Calculated properties

Calculations on Ga_Zn in ordered inverse spinel zinc orthostannate (P4_122, No. 91) (Wyckoff 4a site with 6 O neighbours, mean distance 2.13 Å, chemical potentials set to the elemental phases) with rev-vdW-DF2 with HSE06 band edges (remark: not checked against measurements) yield a ΔHf (EF = E_VBM + Eg/2) of -1.96 eV and a favoured charge state with the Fermi energy at the middle of the band gap of 1 e. With r2SCAN-D4//ωB97X-D3(BJ), we obtain for the gas-phase dissociative electron attachment e⁻ + GeMe3(OMe) → GeMe2(OMe) + CH3⁻ (remark: not checked against measurements) a thermochemical threshold Eth(0 K) of 3.25 eV. With r2SCAN, we obtain for an O atom (bonded to 1 In and 2 Ga; 3.71 Å from the defect) at an O vacancy holding one H (charge -1; as H on metal; the missing O was bonded to 1 In and 2 Ga; nearest metals Ga at 1.9 Å, In at 2.5 Å, Ga at 2.7 Å, In at 3.0 Å and In at 3.6 Å) in a-InGaZnO (In:Ga:Zn = 1:2:1) (remark: not checked against measurements; a learned potential made the glass; metals trap two of the electrons, and in HSE06 such forms are almost never as stable as charge +1; includes a lasting rearrangement of the glass; without the cell's charged background, about 0.2 eV higher per unit of positive charge; with the core hole its sign may differ) an O 1s binding energy shift in the initial-state approximation, relative to the O mean in the pristine film of 0.81 eV and a defect-induced initial-state shift in the O 1s binding energy of the same atom of 0.10 eV. Calculations on an S atom (bonded to C, and to Si of the surface) of intact adsorbed COS on bare (100)-oriented silicon surface with asymmetric dimers in a primitive (2×2) pattern (at a coverage of 0.85/nm²) with HSE06 ΔSCF on r2SCAN+rVV10 geometries (remark: its lab check passed, but had no case like this; partly dissociated, with a bond stretched by over 18%) yield a BE(S 2p3/2) relative to E_vac of the surface prior to adsorption (single-line experimental calibration) of 166.75 eV. With r2SCAN-D4//ωB97X-D3(BJ), we obtain for the gas-phase dissociative electron attachment e⁻ + SiMe3(nBu) → SiMe2(nBu) + CH3⁻ (remark: not checked against measurements) a thermochemical threshold Eth(0 K) of 3.76 eV. With HISS, we obtain for an As vacancy near the Al2O3/cation-terminated In0.5Ga0.5As(001) interface ((2 Ga, 2 In)-coordinated site in In0.5Ga0.5As, d = 1.9 Å from interface 2, lower cation-terminated (001) face in contact with Al2O3) (remark: one site in one model; one charge is only metastable; the defect moves or rebonds away from this site; includes a wider rearrangement of the stack; the same calculation in HSE06 missed its lab check) an energy of the -1/-3 transition level relative to the valence-band edge of In0.5Ga0.5As of 1.52 eV and an energy of the -2/-3 transition level relative to the valence-band edge of In0.5Ga0.5As of 1.19 eV. Calculations on an extra O atom in amorphous Mo2C (in one cell, at the highest saddle of the easiest endless path, with nearby atoms Mo 1.94, Mo 1.94, Mo 2.01 Å away, without zero-point energy) with r2SCAN (remark: not checked against measurements; for H in metallic glasses such barriers are mostly above the measured ones; a learned potential made the glass) yield a permeation activation energy (per atom, referenced to gas-phase triplet O2) of -0.08 eV and an Ea for diffusion of 2.63 eV. Calculations on [Pb(NH3)2(OH)(H2O)]⁺ dissolved in water (distorted seesaw, singlet) with B3LYP-D4/C-PCM with no outer waters yield a largest harmonic wavenumber of 3840 cm^-1. With transition-state theory with Eckart tunneling on r2SCAN-D4//ωB97X-D3(BJ), we obtain for the gas-phase abstraction TiCpCl3 + H → TiCpCl2 + HCl (remark: not checked against measurements) a log10 k_HPL at 100 °C (k in cm³/molecule/s) of -11.2, a log10 k_HPL at 200 °C (k in cm³/molecule/s) of -11.1, a log10 k_HPL at 300 °C (k in cm³/molecule/s) of -11.0 and a log10 k_HPL at 400 °C (k in cm³/molecule/s) of -11.0. With r2SCAN+rVV10, we obtain for O-deficient, Y-doped monoclinic Hf0.5Zr0.5O2 (P21/c), 6.25% of cation sites holding Y and 1.56% of O sites empty for charge neutrality (σ = 0, single SQS configuration, Hf15Zr15Y2O63) (remark: not checked against measurements) a Hill-averaged bulk modulus of 193 GPa and a GH of 92 GPa. Calculations on a Ga atom (neighbours O at 1.87, 1.93 and 1.96 Å; nearest metal Ga at 3.16 Å; 1.71 Å from the defect) with the most spin in its sphere at an O vacancy (charge +1; the missing O was bonded to 3 Ga; nearest metals Ga at 1.7 Å, Ga at 2.5 Å, Ga at 2.6 Å, Ga at 3.6 Å and Ga at 3.6 Å) in amorphous Ga2O3 with LAK on r2SCAN geometries (remark: a learned potential made the glass; this form is never the stable one in HSE06) yield an integrated s spin density within the atom's PAW sphere of 0.222 electrons, a l = 1 projected spin population in the atom's PAW augmentation sphere of 0.121 electrons and a d-orbital spin population in the atom's PAW sphere of -0.001 electrons. Calculations on an inhibitor layer of trimethoxy(phenyl)silane (bound by SiPh(OMe)3 → SiC9H13O3* + ½ H2) on bare Cu(111) (1.48 nm² cell) with optB88-vdW//r2SCAN+rVV10 (remark: r2SCAN+rVV10 missed its lab check on layers' densities and losses; the full layer is unfavourable at 200 °C and 100 Pa; this layer may not form) yield a coverage at saturation, defined by site exhaustion or by further molecules gaining over 0.5 eV less than the first of 2.7 molecules per nm². Calculations on fluorine-modified NiSi(010) (initially bare, 3.5 adsorbed F/nm², Pnma indexing with b as the smallest lattice constant) (A = 1.13 nm² per surface cell) with r2SCAN+rVV10 (remark: the starting surface has a lower form) yield a mean Bader charge before modification of surface Si bonded to 1 F of the added atoms of 0.28 e, a mean QTAIM (Bader) atomic charge of surface Si in the modified surface, 1 added F attached of 1.08 e, an average intact back-bond distance to Ni and Si prior to modification, for surface Si subsequently coordinated by 1 added F of 2.349 Å and a ⟨d⟩ after modification (intact back bonds to Ni and Si, surface Si with 1 added F) of 2.400 Å. Calculations on a surface Co atom (bonded to H and 9 Co; level with the adsorbate-free surface's top heavy atom; one of 3 alike) beside adsorbed atomic H on bare Co(0001) (coverage 1.19 per nm²) with r2SCAN on r2SCAN+rVV10 geometries yield a ground-state partial charge on Co from Bader analysis of 0.07 e, a Bader charge on core-ionised Co, counting the hole's positive charge of -0.05 e, a ground-state spin moment on the cobalt atom of 1.81 Bohr magnetons and a μ_spin(Co) with the core hole of 0.47 Bohr magnetons. Calculations on the migration of a substitutional Ga impurity atom into a neighboring V_Ir in iridium (Fm-3m, No. 225) (migration path of 2.72 Å, initial-to-final site vector (0, 0.5, 0.5) in crystal coordinates) with RPBE + a wind-force scattering model (remark: the same calculation in r2SCAN missed its lab check; its sign is often wrong in transition metals) yield a wind effective charge–resistivity product K for current along the hop direction (negative if the atom is pushed with the electrons) of 42 μΩ·cm. With ωB97M-V/SMD//B3LYP-D4, we obtain for the aqueous cleavage of the Si-C bond of Si(OH)3-CH2OH (a cluster model of a low-k film, as made or after a plasma) by acid hydrolysis with H3O⁺ (with 3 extra water molecules treated explicitly, 1 mol L⁻¹ etchant, via a dissociative pathway) (remark: this method missed its lab check; no saddle was found, so a constrained structure stands in for it; probably too high, as the hydronium must stay beside the bond) a ΔG‡ of TS2 (Si–O bond making with H transfer, 25 °C) measured from the separated reactants of 130.1 kJ mol⁻¹. Calculations on an O atom (bonded to 2 Ga and 2 Zn at 1.92 to 2.19 Å) in a-InGaZnO (In:Ga:Zn = 2:2:1) (no defects, quench #4) with r2SCAN with semicore states (remark: such values missed their lab check; a learned potential made the glass) yield a nuclear quadrupole coupling constant C_Q of ¹⁷O of -2.97 MHz. Calculations on Cr_Al in aluminum nitride (300 K, defect conc. 1E20/cm3, q = +1, 2 unpaired e⁻, relaxation-time approx., excl. free-carrier scattering) with HSE06 (partly with r2SCAN force constants) + T-matrix and Boltzmann transport (remark: the same calculation in r2SCAN missed its lab check on dopants that give free carriers; the defect's scattering is probably a little low; leaves out scattering by the defect's spin or reorientation) yield a frequency up to which the spectral thermal conductivity integrates to 50% of κ_lat of 3.8 THz and a mean free path below which phonons carry 50% of the heat of 490 nm. Calculations on an inhibitor layer of octylphosphonic acid (bound by OctPO3H2 + NH2* → PC8H18O3* + NH3) on amorphous Si3N4 with 4.3 NH2 and 4.3 NH per nm² (1.16 nm² cell) with optB88-vdW//r2SCAN+rVV10 (remark: r2SCAN+rVV10 missed its lab check on layers' densities and losses; one patch of a glass that a learned potential made; the slab has a lower form) yield a reaction energy per molecule for raising the grafting density from 0 to 0.9 nm⁻² of -2.02 eV, a reaction energy per molecule for raising the grafting density from 0.9 to 1.7 nm⁻² of -2.67 eV, a reaction energy per molecule for raising the grafting density from 1.7 to 2.6 nm⁻² of -1.88 eV, a reaction energy per molecule for raising the grafting density from 2.6 to 3.4 nm⁻² of -1.35 eV and a reaction energy per molecule for raising the grafting density from 3.4 to 4.3 nm⁻² of -1.95 eV. Calculations on the gas-phase reaction TiCl3(NHtBu) → TiCl3 + NHtBu with r2SCAN-D4//PBE0-D3(BJ) (remark: not checked against measurements) yield a bond dissociation enthalpy (BDE) at 298 K of 331.8 kJ mol⁻¹. With B3LYP-D4/C-PCM, we obtain for the transition state in the aqueous cleavage of the Si-N bond of SiH3-NHSiH3 (a cluster model of hydrogen-rich nitride or polysilazane) by H3PO4 (3 further explicit waters, etchant at 1 mol/L, direct path with no adduct; at this point: Si-O forms and Si-N breaks) a Si–N distance to the leaving group of 1.991 Å, an imaginary-mode frequency νi (magnitude) of 256 cm^-1, a r(Si–O, forming) of 1.843 Å and a ∠(incoming group···central atom–leaving group) of 82 degrees. With r2SCAN + spin-orbit coupling, we obtain for Lu3Ge4 (Cmcm, No. 63) (crystal structure from r²SCAN, cell edges a, b, c in order of increasing length) a mean Fermi velocity vF of 6.16 ×10⁵ m/s. With HSE06, we obtain for W_Ga with an additional H near the a-SiO2/a-InGaZnO4 interface, model 2 (2.5 angstroms inside the InGaZnO4 (amorphous) from interface 1) (remark: one site in one model; a metastable level; the glass itself may hold the carrier; the passivant doesn't stay bonded at the defect; includes a wider rearrangement of the stack; an unsure charge correction; its depth differs with its charge; this method missed its lab check) an ε(+3/+2) − E_VBM, a-InGaZnO4 of 2.32 eV. Calculations on gaseous MnBr(CO)4 (name: bromotetracarbonylmanganese) with ωB97X-D3(BJ) yield a zero-point energy of 0.962 eV.